Compound, Symmetry, Method, Result
chalcopyrite ZnSnN2, -, HSE06 with spin–orbit coupling, undoped Seebeck coefficient with scattering by density of states (900 K) -608 μV/K
ScIr3Si7, R-3c, HSE06 with spin–orbit coupling, undoped Seebeck coefficient with scattering by density of states (300 K) 71 μV/K; undoped Seebeck coefficient with scattering by density of states (600 K) 58 μV/K; undoped Seebeck coefficient with scattering by density of states (900 K) 50 μV/K